Computed values

Formula & System & Method & Remark & Result \\
\hline
amorphous In-Ga-Zn-O (In:Ga:Zn = 1:4:1) & Ga atom (neighbours O at 1.93, 1.96, 1.98 and 2.04 Å; nearest metal Ga at 2.81 Å; 1.82 Å from the defect) with the most spin in its sphere at an O vacancy (charge +1; the missing O was bonded to 1 In, 2 Ga and 1 Zn; nearest metals Ga at 1.8 Å, In at 2.3 Å, Zn at 2.7 Å, Ga at 2.8 Å and Zn at 3.2 Å) & LAK on r²SCAN geometries & a learned potential made the glass; this form is never the stable one in HSE06 & integrated s spin density within the atom's PAW sphere 0.094 electrons; p contribution to the atom's net spin in its projector augmented-wave (PAW) sphere 0.088 electrons; nd↑ − nd↓ in the atom's PAW sphere 0.010 electrons \\
amorphous InGaZnO4 generated with a cooling rate of 3 K/ps & In atom (neighbours O at 2.11, 2.14, 2.16, 2.23, 2.24 and 2.42 Å; nearest metal In at 3.13 Å; 4.88 Å from the defect) at an O vacancy (charge +1; the missing O was bonded to 2 In and 1 Ga; nearest metals In at 2.0 Å, Ga at 2.0 Å, In at 2.1 Å, Ga at 3.3 Å and Zn at 3.5 Å) & LAK on r²SCAN geometries & a learned potential made the glass; it may ionize in a larger cell; this form is never the stable one in HSE06 & integrated s spin density within the atom's PAW sphere 0.002 electrons; p contribution to the atom's net spin in its projector augmented-wave (PAW) sphere 0.000 electrons; nd↑ − nd↓ in the atom's PAW sphere 0.000 electrons \\
amorphous indium zinc oxide with an atomic In:Zn ratio of 1:2 & O atom (neighbours Zn at 1.91 Å (which has 4 O), In at 2.20 Å (5 O), In at 2.21 Å (6 O), In at 2.26 Å (4 O); 1.77 Å from the defect) at an O vacancy (charge +1; the missing O was bonded to 1 In and 3 Zn; nearest metals Zn at 1.7 Å, In at 1.8 Å, Zn at 2.2 Å, Zn at 2.7 Å and In at 3.2 Å) & LAK on r²SCAN geometries & a learned potential made the glass; it may ionize in a larger cell; this form is never the stable one in HSE06 & integrated s spin density within the atom's PAW sphere 0.011 electrons; p contribution to the atom's net spin in its projector augmented-wave (PAW) sphere 0.049 electrons \\
amorphous In-Ga-Zn-O (In:Ga:Zn = 1:2:1) & In atom (neighbours O at 2.04, 2.10, 2.15, 2.16 and 2.20 Å; nearest metal Ga at 3.01 Å; 3.77 Å from the defect) at an O vacancy (charge +1; the missing O was bonded to 1 Ga and 3 Zn; nearest metals Zn at 1.8 Å, Zn at 1.8 Å, Zn at 2.1 Å, Ga at 2.7 Å and In at 3.5 Å) & r²SCAN & a learned potential made the glass; it may ionize in a larger cell; this form is never the stable one in HSE06 & integrated s spin density within the atom's PAW sphere 0.004 electrons; p contribution to the atom's net spin in its projector augmented-wave (PAW) sphere 0.000 electrons; nd↑ − nd↓ in the atom's PAW sphere 0.000 electrons \\
In2O3 with an amorphous structure & In atom (neighbours O at 2.04, 2.09 and 2.19 Å; nearest metal In at 3.19 Å; 2.46 Å from the defect) with the most spin in its sphere at an O vacancy holding one H (charge 0; as H on metal; the missing O was bonded to 3 In; nearest metals In at 2.1 Å, In at 2.5 Å, In at 2.5 Å, In at 3.3 Å and In at 3.6 Å) & r²SCAN & a learned potential made the glass; it may ionize in a larger cell; this form is never the stable one in HSE06 & integrated s spin density within the atom's PAW sphere 0.159 electrons; p contribution to the atom's net spin in its projector augmented-wave (PAW) sphere 0.099 electrons; nd↑ − nd↓ in the atom's PAW sphere -0.004 electrons \\
amorphous indium gallium oxide with an atomic In:Ga ratio of 3:1 & O atom (neighbours In at 2.04 Å (which has 5 O), In at 2.14 Å (6 O), In at 2.17 Å (5 O); 5.48 Å from the defect) at an O vacancy holding one H (charge 0; as H on metal; the missing O was bonded to 2 In and 2 Ga; nearest metals Ga at 2.0 Å, In at 2.3 Å, Ga at 2.4 Å, In at 2.4 Å and Ga at 3.4 Å) & r²SCAN & a learned potential made the glass; it may ionize in a larger cell; this form is never the stable one in HSE06 & integrated s spin density within the atom's PAW sphere 0.007 electrons; p contribution to the atom's net spin in its projector augmented-wave (PAW) sphere 0.048 electrons \\
amorphous gallium zinc oxide with an atomic Ga:Zn ratio of 2:1 & Zn atom (neighbours O at 1.94, 2.02 and 2.02 Å; H at 1.80 Å; nearest metal Ga at 2.78 Å; 1.8 Å from the defect) at an O vacancy holding one H (charge 0; as H on metal; the missing O was bonded to 2 Ga and 1 Zn; nearest metals Ga at 1.7 Å, Ga at 2.1 Å, Zn at 2.2 Å, Ga at 3.1 Å and Ga at 3.3 Å) & LAK on r²SCAN geometries & a learned potential made the glass; it may ionize in a larger cell; this form is never the stable one in HSE06 & integrated s spin density within the atom's PAW sphere 0.011 electrons; p contribution to the atom's net spin in its projector augmented-wave (PAW) sphere 0.010 electrons; nd↑ − nd↓ in the atom's PAW sphere 0.002 electrons \\
amorphous In-Ga-Zn-O (In:Ga:Zn = 1:3:6) & Zn atom (neighbours O at 1.98, 2.00, 2.03 and 2.10 Å; nearest metal Ga at 3.19 Å; 2.49 Å from the defect) at interstitial H (charge 0; as H on metal; nearest metals Zn at 1.7 Å, In at 2.3 Å, Zn at 2.5 Å, Ga at 2.6 Å and Ga at 3.2 Å) & r²SCAN & a learned potential made the glass; the structure isn't a minimum in HSE06; this form is never the stable one in HSE06 & integrated s spin density within the atom's PAW sphere -0.002 electrons; p contribution to the atom's net spin in its projector augmented-wave (PAW) sphere -0.002 electrons; nd↑ − nd↓ in the atom's PAW sphere 0.002 electrons \\
amorphous indium gallium oxide with an atomic In:Ga ratio of 1:2 & O atom (neighbours Ga at 1.83 Å (which has 4 O), In at 2.09 Å (4 O), Ga at 2.11 Å (5 O); 2.02 Å from the defect) at an O vacancy (charge +1; the missing O was bonded to 1 In and 2 Ga; nearest metals In at 1.9 Å, Ga at 1.9 Å, Ga at 2.3 Å, Ga at 3.1 Å and Ga at 3.7 Å) & r²SCAN & a learned potential made the glass; this form is never the stable one in HSE06 & integrated s spin density within the atom's PAW sphere 0.007 electrons; p contribution to the atom's net spin in its projector augmented-wave (PAW) sphere 0.059 electrons \\
amorphous In-Ga-Zn-O (In:Ga:Zn = 3:1:1) & In atom (neighbours O at 2.01, 2.04, 2.06 and 2.16 Å; nearest metal Ga at 3.13 Å; 2.31 Å from the defect) at an O vacancy (charge +1; the missing O was bonded to 2 In and 1 Ga; nearest metals In at 1.7 Å, Ga at 2.0 Å, In at 2.3 Å, In at 3.0 Å and In at 3.4 Å) & HSE06 on r²SCAN geometries & a learned potential made the glass; it may ionize in a larger cell; this form is never the stable one in HSE06 & integrated s spin density within the atom's PAW sphere 0.009 electrons; p contribution to the atom's net spin in its projector augmented-wave (PAW) sphere 0.006 electrons; nd↑ − nd↓ in the atom's PAW sphere 0.005 electrons \\
amorphous In-Ga-Zn-O (In:Ga:Zn = 1:1:2) & Zn atom (neighbours O at 1.88, 1.93 and 2.26 Å; H at 1.67 and 1.69 Å; nearest metal Ga at 2.78 Å; 1.67 Å from the defect) at an O vacancy holding two H (charge +1; as two H on metals; the missing O was bonded to 1 In and 3 Zn; nearest metals Zn at 1.8 Å, Zn at 2.1 Å, In at 2.1 Å, Zn at 2.6 Å and Zn at 3.5 Å) & r²SCAN & a learned potential made the glass; this form is never the stable one in HSE06 & integrated s spin density within the atom's PAW sphere -0.013 electrons; p contribution to the atom's net spin in its projector augmented-wave (PAW) sphere -0.009 electrons; nd↑ − nd↓ in the atom's PAW sphere 0.102 electrons \\
amorphous indium zinc oxide with an atomic In:Zn ratio of 1:3 & In atom (neighbours O at 2.04, 2.11, 2.13, 2.14 and 2.44 Å; nearest metal Zn at 3.06 Å; 2.52 Å from the defect) at an O vacancy (charge +1; the missing O was bonded to 2 In and 2 Zn; nearest metals In at 2.0 Å, Zn at 2.4 Å, In at 2.5 Å, Zn at 2.7 Å and Zn at 2.8 Å) & HSE06 on r²SCAN geometries & a learned potential made the glass; it may ionize in a larger cell; this form is never the stable one in HSE06 & integrated s spin density within the atom's PAW sphere 0.007 electrons; p contribution to the atom's net spin in its projector augmented-wave (PAW) sphere 0.003 electrons; nd↑ − nd↓ in the atom's PAW sphere 0.002 electrons \\
amorphous indium zinc oxide with an atomic In:Zn ratio of 1:1 & O atom (neighbours Zn at 1.91 Å (which has 3 O), In at 2.24 Å (6 O), In at 2.26 Å (5 O), In at 2.43 Å (4 O); 2.39 Å from the defect) at an O vacancy (charge +1; the missing O was bonded to 1 In and 2 Zn; nearest metals Zn at 1.8 Å, In at 2.0 Å, Zn at 2.3 Å, Zn at 3.4 Å and Zn at 3.5 Å) & HSE06 on r²SCAN geometries & a learned potential made the glass; this form is never the stable one in HSE06 & integrated s spin density within the atom's PAW sphere 0.006 electrons; p contribution to the atom's net spin in its projector augmented-wave (PAW) sphere 0.058 electrons \\
amorphous In-Ga-Zn-O (In:Ga:Zn = 2:1:2) & In atom (neighbours O at 2.11, 2.11, 2.19, 2.21, 2.23 and 2.59 Å; nearest metal Zn at 2.94 Å; 4.19 Å from the defect) at an O vacancy (charge +1; the missing O was bonded to 2 In and 1 Ga; nearest metals In at 1.7 Å, In at 2.1 Å, Ga at 2.1 Å, Ga at 3.2 Å and Zn at 3.4 Å) & LAK on r²SCAN geometries & a learned potential made the glass; it may ionize in a larger cell; this form is never the stable one in HSE06 & integrated s spin density within the atom's PAW sphere 0.001 electrons; p contribution to the atom's net spin in its projector augmented-wave (PAW) sphere 0.000 electrons; nd↑ − nd↓ in the atom's PAW sphere 0.000 electrons \\
amorphous indium zinc oxide with an atomic In:Zn ratio of 1:5 & In atom (neighbours O at 2.16, 2.16, 2.19, 2.22, 2.24 and 2.31 Å; nearest metal Zn at 3.06 Å; 3.88 Å from the defect) at interstitial H (charge 0; as H on metal; nearest metals Zn at 1.7 Å, Zn at 1.7 Å, In at 2.8 Å, Zn at 3.0 Å and In at 3.0 Å) & r²SCAN & a learned potential made the glass; the structure isn't a minimum in HSE06; this form is never the stable one in HSE06 & integrated s spin density within the atom's PAW sphere -0.002 electrons; p contribution to the atom's net spin in its projector augmented-wave (PAW) sphere -0.002 electrons; nd↑ − nd↓ in the atom's PAW sphere 0.000 electrons \\
amorphous In-Ga-Zn-O (In:Ga:Zn = 2:3:1) & Zn atom (neighbours O at 2.01, 2.03, 2.06 and 2.07 Å; H at 1.92 Å; nearest metal In at 3.19 Å; 1.92 Å from the defect) at an O vacancy holding one H (charge 0; as H on metal; the missing O was bonded to 1 In, 1 Ga and 1 Zn; nearest metals In at 1.9 Å, Zn at 2.1 Å, Ga at 2.3 Å, In at 3.3 Å and In at 3.4 Å) & r²SCAN & a learned potential made the glass; it may ionize in a larger cell; this form is never the stable one in HSE06 & integrated s spin density within the atom's PAW sphere 0.005 electrons; p contribution to the atom's net spin in its projector augmented-wave (PAW) sphere 0.006 electrons; nd↑ − nd↓ in the atom's PAW sphere 0.010 electrons \\
amorphous gallium zinc oxide with an atomic Ga:Zn ratio of 1:5 & Zn atom (neighbours O at 1.92, 2.04, 2.05 and 2.07 Å; nearest metal Zn at 2.84 Å; 3.98 Å from the defect) at an O vacancy (charge +1; the missing O was bonded to 1 Ga and 2 Zn; nearest metals Zn at 1.7 Å, Zn at 1.8 Å, Ga at 2.5 Å, Zn at 2.7 Å and Zn at 2.8 Å) & r²SCAN & a learned potential made the glass; this form is never the stable one in HSE06 & integrated s spin density within the atom's PAW sphere 0.002 electrons; p contribution to the atom's net spin in its projector augmented-wave (PAW) sphere 0.000 electrons; nd↑ − nd↓ in the atom's PAW sphere 0.002 electrons \\
amorphous In-Ga-Zn oxide (In:Ga:Zn = 1:3:2) & O atom (neighbours Ga at 1.87 Å (which has 4 O), Zn at 1.97 Å (4 O), In at 2.08 Å (4 O), Zn at 2.37 Å (5 O); 5.29 Å from the defect) at an O vacancy holding one H (charge 0; as H on metal; the missing O was bonded to 2 Ga and 1 Zn; nearest metals Ga at 1.9 Å, Zn at 1.9 Å, Ga at 2.5 Å, Ga at 3.2 Å and In at 3.4 Å) & LAK on r²SCAN geometries & a learned potential made the glass; this form is never the stable one in HSE06 & integrated s spin density within the atom's PAW sphere 0.008 electrons; p contribution to the atom's net spin in its projector augmented-wave (PAW) sphere 0.072 electrons \\
Ga2O3 with an amorphous structure & Ga atom (neighbours O at 1.85, 1.89, 1.95 and 2.32 Å; nearest metal Ga at 2.89 Å; 2.04 Å from the defect) with the most spin in its sphere at an O vacancy holding one H (charge 0; as H on metal; the missing O was bonded to 3 Ga; nearest metals Ga at 1.6 Å, Ga at 2.0 Å, Ga at 2.1 Å, Ga at 3.3 Å and Ga at 3.4 Å) & r²SCAN & a learned potential made the glass; this form is never the stable one in HSE06 & integrated s spin density within the atom's PAW sphere 0.092 electrons; p contribution to the atom's net spin in its projector augmented-wave (PAW) sphere 0.082 electrons; nd↑ − nd↓ in the atom's PAW sphere 0.013 electrons \\
amorphous gallium zinc oxide with an atomic Ga:Zn ratio of 5:1 & O atom (neighbours Ga at 1.85 Å (which has 5 O), Ga at 1.86 Å (5 O), Zn at 1.99 Å (4 O); 2.82 Å from the defect) at an O vacancy (charge +1; the missing O was bonded to 2 Ga and 2 Zn; nearest metals Ga at 1.8 Å, Zn at 2.0 Å, Zn at 2.2 Å, Ga at 2.3 Å and Ga at 3.2 Å) & LAK on r²SCAN geometries & a learned potential made the glass; this form is never the stable one in HSE06 & integrated s spin density within the atom's PAW sphere 0.010 electrons; p contribution to the atom's net spin in its projector augmented-wave (PAW) sphere 0.073 electrons \\
amorphous In-Ga-Zn-O (In:Ga:Zn = 1:1:4) & Zn atom (neighbours O at 1.90, 1.94 and 2.04 Å; nearest metal Ga at 2.87 Å; 1.99 Å from the defect) at an O vacancy (charge +1; the missing O was bonded to 1 In, 1 Ga and 2 Zn; nearest metals Ga at 1.8 Å, Zn at 2.0 Å, In at 2.5 Å, Zn at 2.6 Å and Ga at 3.2 Å) & r²SCAN & a learned potential made the glass; this form is never the stable one in HSE06 & integrated s spin density within the atom's PAW sphere 0.014 electrons; p contribution to the atom's net spin in its projector augmented-wave (PAW) sphere 0.030 electrons; nd↑ − nd↓ in the atom's PAW sphere 0.017 electrons \\
amorphous indium gallium oxide with an atomic In:Ga ratio of 1:1 & H atom (nearest O at 0.968 and 2.16 Å; its O has Ga at 2.15 Å (which has 5 O), Ga at 2.17 Å (5 O), In at 2.31 Å (5 O)) at interstitial H (charge 0; as a hydroxyl; nearest metals Ga at 2.4 Å, Ga at 2.6 Å, In at 2.7 Å, In at 2.8 Å and Ga at 2.8 Å) & r²SCAN & a learned potential made the glass; this form is never the stable one in HSE06 & integrated s spin density within the atom's PAW sphere -0.001 electrons \\
amorphous In-Ga-Zn-O (In:Ga:Zn = 3:2:1) & Zn atom (neighbours O at 1.90, 2.05 and 2.07 Å; H at 1.74 Å; nearest metal Zn at 2.83 Å; 1.74 Å from the defect) at an O vacancy holding one H (charge 0; as H on metal; the missing O was bonded to 1 In, 1 Ga and 1 Zn; nearest metals Ga at 1.9 Å, In at 2.0 Å, Zn at 2.3 Å, In at 2.8 Å and Ga at 3.0 Å) & LAK on r²SCAN geometries & a learned potential made the glass; it may ionize in a larger cell; this form is never the stable one in HSE06 & integrated s spin density within the atom's PAW sphere 0.008 electrons; p contribution to the atom's net spin in its projector augmented-wave (PAW) sphere 0.008 electrons; nd↑ − nd↓ in the atom's PAW sphere 0.002 electrons \\
amorphous gallium zinc oxide with an atomic Ga:Zn ratio of 1:2 & Zn atom (neighbours O at 1.94, 1.99, 2.02 and 2.07 Å; nearest metal Ga at 3.00 Å; 3.81 Å from the defect) at interstitial H (charge 0; as H on metal; nearest metals Zn at 1.7 Å, Zn at 1.9 Å, Ga at 2.9 Å, Zn at 3.6 Å and Ga at 3.7 Å) & HSE06 on r²SCAN geometries & a learned potential made the glass; the structure isn't a minimum in HSE06; this form is never the stable one in HSE06 & integrated s spin density within the atom's PAW sphere -0.001 electrons; p contribution to the atom's net spin in its projector augmented-wave (PAW) sphere 0.000 electrons; nd↑ − nd↓ in the atom's PAW sphere 0.003 electrons \\